Calculations on Y3MnAl3Si2 (No. 189) with LDA (remark: not the ground state) yield a density of states within about 0.2 eV of the Fermi level of 0.611 states/eV per atom, a spin polarisation near the Fermi level of -62.18 % and a largest spin moment on one atom of 2.006 μB.
Calculations on the (010) surface of Co2P2O7 (P21/c) (14.5 Å film) with HSE06 (remark: not the ground state) yield an ionization potential of 7.76 eV.
With EAM (force field), we obtain for CoPt2Pd (R-3m) a lowest optical phonon at the zone centre (negative if imaginary) of 53.99 cm⁻¹.
Calculations on a neutral vacant Sr site (Vac_Sr) in SrZnBi2 (No. 139) (32-atom cell, μi = μi(pure element)) with PBEsol (remark: doubtful: it relaxed to a cell whose proportions differ from the given one's by over 8%) yield a defect formation energy of 2.81 eV.
With LDA, we obtain for a neutral Hg-on-Te antisite (site 5 of 6) in Mg3Cd2HgTe6 (Cm) (36-atom cell, from the pure elements) (remark: doubtful: it includes the strain energy of another functional's geometry) a defect formation energy of 3.11 eV.
Calculations on La2Rh2Pd (P4/mbm) with PBEsol yield a lowest optical phonon at the zone centre (negative if imaginary) of 25.35 cm⁻¹.
Calculations on PdCoSb4 (No. 14) with r2SCAN+rVV10 yield a volume of 21.3 Å³ per atom.
Calculations on a FeCo3(11-20) slab (No. 166) (slab thickness = 7.4 Å) with HSE06 (remark: doubtful: it includes the strain energy of another functional's geometry) yield a surface energy of 2.24 J/m².
With PET-OMat-S (machine-learned potential), we obtain for a Sb-for-Bi substitution (Sb_Bi) (site 3 of 3) in Bi3InS6 (No. 8) (on 1 of 9 sublattice sites) (remark: doubtful: it includes the strain energy of another functional's geometry) a substitution energy of 0.24 eV.
With r2SCAN, we obtain for Hf3TiTa4Cr4 (No. 10) an energy of formation of 0.28 eV per atom.
With PBEsol, we obtain for Sr3InO (No. 194) an elastic constant C33 of 84.02 GPa, an elastic constant C44 of 1.94 GPa and a Poisson's ratio (Hill average) of 0.359.
With r2SCAN, we obtain for S substituting for Te (next to 3 La, 1 Sc and 2 Y) in La3Y2ScTe6 (P-1) (1 in 18) a substitution energy of -1.26 eV.
With r2SCAN+D3(BJ), we obtain for a Sb-for-Zn substitution (Sb_Zn) in Ba2ZnO2Cl2 (No. 12) (on 1 of 6 sublattice sites) a calculated widest gap near the Fermi level of 2.147 eV and a calculated gap between filled and empty levels of 1.217 eV.
With PBEsol, we obtain for a VMoP2(10-10) slab (No. 164) (slab thickness = 8.1 Å) a density of states within about 0.2 eV of the Fermi level of 0.728 states/eV per atom.
Calculations on BaCu2In (R-3m) with PET-OMat-S (machine-learned potential) yield a shear modulus (Hill average) of 15.05 GPa, a Young's modulus (Hill average) of 40.55 GPa, an elastic constant C11 of 82.98 GPa, an elastic constant C12 of 49.12 GPa, an elastic constant C13 of 20.51 GPa and an elastic constant C33 of 64.54 GPa.
With PBEsol, we obtain for a SrIrGe3(100) slab (No. 107) (slab thickness = 6.7 Å) a work function of 3.92 eV.
Calculations on a neutral native Ga interstitial (Ga_i) in BaAuZn2Ga (No. 107) (25 atoms per supercell) with r2SCAN yield a largest shift of a host atom of 2.525 Å.
With PBEsol, we obtain for a Nb2CoNi3(10-10) slab (No. 194) (slab thickness = 8.2 Å) a mean distance to the nearest neighbour of 2.442 Å, a distance between the film's outermost nuclei of 6.932 Å and a shortest distance between two atoms of 2.271 Å.
With r2SCAN, we obtain for a Ga2SiSe(110) slab (No. 122) (slab thickness = 6.0 Å) an electron affinity of 4.79 eV.
Calculations on a Zr-for-Cu substitution (Zr_Cu) in Cu2Al3 (No. 164) (on 1 of 18 sublattice sites) with r2SCAN+rVV10 yield a substitution energy of 1.99 eV.
Calculations on Ba2Au3Sn4As (P-4m2) with SG4 yield a density of states within about 0.4 eV of the Fermi level of 0.404 states/eV per atom.
With HSE06, we obtain for a Ba2Ag3Se2S2(100) slab (No. 139) (slab thickness = 4.8 Å) a density of states within about 0.2 eV of the Fermi level of 0.251 states/eV per atom.
Calculations on KAuC2 (P4/mmm) with PET-OMAD-S (machine-learned potential) yield a volume of 23.1 Å³ per atom.
With r2SCAN, we obtain for AgHg2GaSe4 (I-42m) a bulk modulus of 54 GPa.